First-principles data

When tetragonal AlBCu₂Se₄ [I4̄, no. 82] (-3% uniaxial strain along [001]) is calculated with GW (G0W0 from r²SCAN), the computed Eg (direct) is 2.160 eV.